- Cu2WS2Se2 (Fmm2), at 4 GPa: PBE+D3(BJ) calculated smallest direct gap 1.211 eV
- KScTi2O6 (I-42m): PBE hole mass (harmonic mean over directions) 1.065 m_e
- SrLa2P2Cl2 (Cc), +1% (001) biaxial strain: HSE06@PBE calculated smallest direct gap 1.919 eV
- MgHg3Ge2Se8 (C2): PBEsol+D3(BJ) calculated smallest direct gap 0.433 eV
- ordered Ga0.75Al0.25N (P3m1): PBEsol volume 11.2 Å³ per atom
- LaLuO3 (P21/m), +1.2% (100) biaxial strain: PET-OMat-S+D3(BJ) (machine-learned potential) volume 14.4 Å³ per atom
- SnGeO4 (P21/c), +0.5% biaxial strain in the (001) plane: PBEsol volume 10.8 Å³ per atom
- CuNiSe2 (P3m1): r²SCAN calculated band gap 0.00 eV
- In6WO12 (R-3), -1.5% (0001) biaxial strain: HSE06@PBE calculated band gap 3.79 eV
- HfTaSiO6 (Imm2): SevenNet-0 (machine-learned potential) volume 9.9 Å³ per atom
- CaAl2C2 (P2/m): r²SCAN (remark: doubtful) mean distance to the nearest neighbour 2.083 Å, lattice constant c 5.710 Å, mean distance from the Al site to its 3 nearest neighbours 1.989 Å
- Ba2TiSnO6 (Fm-3m): MACE-MPA-0+D3(BJ) (machine-learned potential) volume 13.5 Å³ per atom
- Cu3Au-type AuAg3: PBEsol Poisson's ratio (Hill average) 0.377, longitudinal speed of sound in a polycrystal 3.728 km/s, transverse speed of sound in a polycrystal 1.659 km/s, elastic Debye temperature 218.2 K
- CaCoBO4 (Ccc2): PBE+U largest spin moment on one atom 2.940 μB
- IrCu2Al3 (P4/mmm): PET-OMat-S (machine-learned potential) shear modulus (Hill average) 31.54 GPa, Young's modulus (Hill average) 88.32 GPa, elastic constant C11 151.6 GPa, elastic constant C12 149.4 GPa, elastic constant C13 132.9 GPa, elastic constant C33 195.8 GPa
- CoAuAg2 (Pmm2), ferromagnetic: LDA calculated band gap 0.00 eV
- ReSTe (R3m), at 6 GPa: PBE+D3(BJ) lattice constant a 3.171 Å, lattice constant c 18.82 Å, density 10.52 g/cm³, mean distance to the nearest neighbour 2.479 Å, shortest distance from S to its first shell of neighbours 2.337 Å, longest distance from S to its first shell of neighbours 2.337 Å
- ZrPtSe4 (P21/m): LDA volume 22.4 Å³ per atom
- ordered W0.5Mo0.5 (Cmmm), -1% (001) biaxial strain: PBE longest distance from Mo to its first shell of neighbours 2.754 Å, strain normal to the (001) plane 0.919 %
- Sr3Si2P4 (C2/c), in the Sr3Si2As4 lattice: r²SCAN mean electron mass 0.44 electron masses
- LuNbO4 (P-4m2), on the lattice of ScNbO4: PBEsol0 calculated smallest direct gap 4.240 eV
- Mg3Zn2CdS3Se3 (P31m), +2.4% axial strain along [0001] at fixed cross-section: PBEsol mean distance to the nearest neighbour 2.428 Å, shortest distance from Se to its first shell of neighbours 2.453 Å, longest distance from Se to its first shell of neighbours 2.637 Å
- PrN (Fm-3m), -0.5% biaxial strain in the (001) plane: SevenNet-0 (machine-learned potential) energy relative to the unstrained cell 0.685 meV/atom, mean in-plane stress, positive in tension -1.249 GPa
- BaSrTi2O6 (I4mm), +4.5% shear deformation between [001] and [100]: SevenNet-0 (machine-learned potential) shear stress 3.476 GPa